Simulation summary

## amorphous mixed oxide of indium, gallium and zinc in the atomic proportions 2:1:2, Zn atom (neighbours O at 1.84, 1.87 and 2.16 Å; nearest metal Zn at 2.81 Å; 2.08 Å from the defect) at an O vacancy (charge +1; the missing O was bonded to 1 In and 3 Zn; nearest metals Zn at 1.5 Å, Zn at 2.1 Å, In at 2.5 Å, Zn at 3.5 Å and Ga at 3.6 Å)
HSE06 on r2SCAN geometries results
remark: not checked against measurements; a learned potential made the glass; it may ionize in a larger cell; the isotropic part lacks core polarization; this form is never the stable one in HSE06
isotropic ⁶⁷Zn hyperfine coupling: 74.5 MHz
principal ⁶⁷Zn hyperfine value (smallest in size): 65.9 MHz
principal ⁶⁷Zn hyperfine value (middle in size): 70.9 MHz
principal ⁶⁷Zn hyperfine value (largest in size): 86.8 MHz

## O₂ molecule at an interstitial site in amorphous InGaZnO with an In:Ga:Zn ratio of 3:1:2, mean over sites beside voids, Fermi level at the conduction band minimum, against O2 gas
DD-PBE0 results
remark: a learned potential made the glass; not checked against measurements, and a related check on crystals missed; without dispersion
formation energy (charge 0): 1.29 eV
formation energy (charge -1): 0.32 eV
formation energy (charge -2): -0.32 eV

## bixbyite indium oxide, Ni_In defect, on the 8a site with 6 O neighbours at a mean 2.18 Å
DD-RSH-CAM results
remark: this method missed its lab check on levels
zero phonon line (hole capture at charge -1): 1.85 eV
relaxation energy (hole capture at charge -1): 0.99 eV
mean phonon energy (hole capture at charge -1): 61 meV
lower bound on the Huang Rhys factor (hole capture at charge -1): 16.3
classical barrier to nonradiative capture (hole capture at charge -1): 0.18 eV
emission peak if radiative (hole capture at charge -1): 0.86 eV

## Al(Me-amd)(C₂H₅) on the Al/Co-terminated CoAl(110) surface, Me-amd: N,N'-dimethylacetamidinate
rev-vdW-DF2 results
net Bader charge on the adsorbate: 0.54 e
work function change on adsorption (one adsorbate per 0.91 nm²): -1.23 eV
highest harmonic wavenumber of the adsorbate: 3037 cm-1

## gas-phase reaction Al(CH3CH(CH3)O)I2 → Al(CH3)I2 + CH3CHO
transition-state theory on r2SCAN-D4//PBE0-D3(BJ) with Lindemann falloff results
remark: the same calculation in ωB97M-V missed its lab check on main-group rates; the saddle lies below the separated products
log10 of the rate constant in s⁻¹ (300 °C, in 100 Pa of N2): 1.3

## quartz (silica) (space group P3₂21, trigonal), Bᵢ defect, charge +2, spin 1/2, about C1 symmetry, nucleus: O with 1 B at 1.54 Å and 2 Si at 1.71 to 1.76 Å, 1.54 Å from the atom with the most spin
PBEsol on HSE06 geometries results
remark: this charge is never the stable one
isotropic ¹⁷O hyperfine coupling a: -32.9 MHz
axial ¹⁷O hyperfine coupling b (A∥ = a + 2b): -5.68 MHz
quadrupole coupling eQVzz/h of ¹⁷O: 6.13 MHz
net spin on the atom (in its Voronoi cell): 0.040 electrons

## reaction MoCpN(CO)2* → MoCp(CO)2* + N* on Mo(110)
harmonic transition-state theory on RPBE//rev-vdW-DF2 results
remark: the saddle has no imaginary mode on a rigid slab
log10 of the forward rate constant in s⁻¹ (200 °C): 4.9
log10 of the forward rate constant in s⁻¹ (300 °C): 6.4
log10 of the forward rate constant in s⁻¹ (400 °C): 7.5
log10 of the backward rate constant in s⁻¹ (300 °C, per site at unit coverages): 7.1

## TiCl₄ on the pristine bixbyite Y₂O₃ (111) surface, coverage 0.52 per nm², intact
RPA@PBEsol//r2SCAN+rVV10 results
remark: not checked against measurements; at best metastable, as a reacted form is lower in r2SCAN+rVV10
adsorption energy (negative if bound): -3.46 eV

## Ta₃N₅ (amorphous), reaction Ta-N + HF → Ta-F + H-N of one molecule with one Ta-N bond, at one 1.96 Å bond picked for a low transition state, with the attacked Ta bonded to 5 N, and the leaving N to 3 Ta at angles of 98° and 151° to the bond
r2SCAN+rVV10 results
remark: a learned potential made the glass; the molecule falls apart with no barrier; the attacked bond doesn't fully break
calculated gap of the cell at Γ (in the product): 1.61 eV

## gas-phase reaction SiH3(NMe2) → SiH2 + HNMe2
transition-state theory on PBE0-D3(BJ) results
remark: not checked against measurements; the saddle lies below the separated products
log10 of the high-pressure rate constant in s⁻¹ (200 °C): -15.6
log10 of the high-pressure rate constant in s⁻¹ (300 °C): -10.5
log10 of the high-pressure rate constant in s⁻¹ (400 °C): -7.0

## adsorbate-free (010) face of NiSi (Miller indices referred to the Pnma cell with b shortest), full inhibitor layer of aniline (bound by aniline → C6H6N* + H*), 1.13 nm² cell, 2.7 molecules per nm²
optB88-vdW//r2SCAN+rVV10 results
remark: r2SCAN+rVV10 missed its lab check on layers' densities and losses; the slab has a lower form
mean reaction energy per molecule: -1.55 eV
reaction energy of putting back the most weakly held molecule: -1.21 eV

## molybdenum disilicide (space group I4/mmm, tetragonal), freestanding [100]-oriented nanowire, 1.06 nm in diameter,, 21 atoms per repeat, as Mo7Si14
RPBE on rescaled r2SCAN geometries results
remark: functionals differ widely on its moments; its moments gain little, and may vanish with more k-points
density of states at the Fermi level: 0.491 states/(eV atom)

## amorphous mixed oxide of indium, gallium and zinc in the atomic proportions 1:1:4, O atom (bonded to 1 Ga and 2 Zn; 2.56 Å from the defect) at interstitial H (charge +1; as a hydroxyl; nearest metals Zn at 2.3 Å, Zn at 2.5 Å, Zn at 2.5 Å, In at 2.6 Å and Ga at 2.7 Å)
r2SCAN results
remark: such values missed their lab check; a learned potential made the glass
quadrupole coupling C_Q of ¹⁷O: 5.23 MHz
field-gradient asymmetry η: 0.56

## the reaction CH3NHCH2* → CH3NHCH* + H* on Ir(111)
optB88-vdW//rev-vdW-DF2 results
remark: the same calculation in rev-vdW-DF2 missed its lab check
activation barrier from the adsorbed reactant: 0.58 eV

## tetragonal strontium titanate (space group I4/mcm, tetragonal), Hf_Ti defect, charge 0
r2SCAN results
Bader charge of O (mean over 6 atoms 2.0 Å from the defect's centre): -1.33 e
Bader charge of Sr (mean over 8 atoms 3.4 Å from the defect's centre): 1.62 e
Bader charge of Ti (one atom 3.9 Å from the defect's centre): 2.30 e
Bader charge of Ti (one atom 4.0 Å from the defect's centre): 2.30 e

## amorphous In-Zn-O with In:Zn = 1:3, O atom (bonded to 4 Zn; 2.80 Å from the defect) at an O vacancy (charge 0; the missing O was bonded to 1 In and 3 Zn; nearest metals Zn at 1.7 Å, In at 1.9 Å, Zn at 2.1 Å, Zn at 2.4 Å and Zn at 3.2 Å)
r2SCAN results
remark: such values missed their lab check; a learned potential made the glass; it may ionize in a larger cell
quadrupole coupling C_Q of ¹⁷O: -3.75 MHz
field-gradient asymmetry η: 0.36

## zinc telluride (space group F-43m, cubic), scandium on a zinc site at a coherent twin boundary (CTB) on (111), a rotation twin, charge +1
HSE06 on r2SCAN geometries results
remark: not checked against measurements
segregation energy (on the site nearest the fault plane, negative if bound, from the side of the polar fault on which the guest's energy is lower): -0.021 eV
segregation energy (on the lowest site near the fault, negative if bound, from the side of the polar fault on which the guest's energy is lower): -0.027 eV

## SiO2 on Si3N4, Si atom (bonded to 1 O at 1.61 Å, 2 N at 1.67 to 1.80 Å and 1 Cl at 2.02 Å; bonded to the added Cl; 0.8 Å into the amorphous Si3N4 from the interface) at a Si dangling bond (backed by two N and one O) with added Cl (charge 0; 0.1 Å into the amorphous SiO2 from the interface) in a stack
PBEsol ΔSCF on HSE06 geometries results
remark: atoms' shifts narrowly missed their lab check; one small model of the interface; the frozen core made Si's shifts 12% too large in test molecules
core-level Si 2p binding-energy shift (relative to the same atom without the defect): 0.62 eV
initial-state part of the Si 2p shift (relative to the same atom without the defect): 0.73 eV
final-state (screening) part of the Si 2p shift (relative to the same atom without the defect): -0.11 eV

## PH₃(ads) on NiAl(110) with Al/Ni termination
optB88-vdW//rev-vdW-DF2 results
remark: the same calculation in rev-vdW-DF2 missed its lab check on binding energies
harmonic free energy of adsorption at 10 Pa (200 °C): 0.27 eV
harmonic free energy of adsorption at 10 Pa (300 °C): 0.50 eV
harmonic free energy of adsorption at 10 Pa (400 °C): 0.72 eV

## ClF(g) + e⁻ → Cl⁻(g) + F(g)
ωB97M-V//ωB97X-D3(BJ) results
remark: not checked against measurements
thermochemical threshold energy at 0 K: -0.94 eV

## bare Co(0001), reaction MoCp2H2 → C10H11Mo* + H* (by C-H scission; MoCp2H2 = bis(cyclopentadienyl)dihydridomolybdenum), 0.84 nm² cell, gas at 10 Pa
transition-state theory on optB88-vdW//r2SCAN+rVV10 results
remark: r2SCAN+rVV10 missed its lab check on sticking probabilities; a higher saddle may lie on the way; assumes that the H is carried off; crowded by its periodic images; the adsorbed molecule has a nearly broken bond; with estimated vibrations
log10 of the net rate per site in s⁻¹, ignoring competing reactions (150 °C): 4.2
log10 of the net rate per site in s⁻¹, ignoring competing reactions (250 °C): 4.2
log10 of the net rate per site in s⁻¹, ignoring competing reactions (350 °C): 4.1
log10 of the net rate per site in s⁻¹, ignoring competing reactions (450 °C): 4.1

## H-precovered 4H-SiC(0001) surface with bilayer steps, bare only where the reaction needs open sites, reaction SiH2(g) + CH3* → CH2(SiH3)* (insertion in a surface bond) at a surface C atom at a step's edge, a neighbouring C bears H, 2.62 nm² cell
HSE06-D3(BJ)//r2SCAN+rVV10 results
remark: not checked against measurements
activation barrier (from the adsorbed state): 1.26 eV
reverse barrier: 2.82 eV

## bare Ru(0001), surface Ru atom (bonded to 9 Ru, and to S of the adsorbate; 0.2 Å above the adsorbate-free surface's top heavy atom) beside reacted SF6 (split into F3S (on Ru) and 3 × F (on Ru)), coverage 0.99 per nm²
r2SCAN ΔSCF on r2SCAN+rVV10 geometries results
remark: its lab check passed, but had no case like this; other products may be lower
core-level Ru 3d5/2 binding energy (from the Fermi level, calibrated to one measured line): 280.04 eV
core-level Ru 3d5/2 binding-energy shift (relative to the substrate's own line): 0.04 eV
initial-state part of the Ru 3d5/2 shift (relative to the substrate's own line): -0.20 eV
final-state (screening) part of the Ru 3d5/2 shift (relative to the substrate's own line): 0.24 eV

## H-passivated Si(111), reaction Si2H6(g) + H* → SiH3* + SiH4(g) (exchange with a surface group; the molecule's Si atom gives one of its own H atoms to the leaving group, and takes the surface's) at a surface Si atom, 1.15 nm² cell
RPBE//r2SCAN+rVV10 results
remark: not checked against measurements; a higher saddle may lie on the way
activation barrier (from the adsorbed state): 1.74 eV
transition-state energy (relative to the separated reactants): 1.93 eV
reverse barrier (from the adsorbed products): 1.90 eV
overall barrier (largest rise from any state to a later one, desorption included): 1.93 eV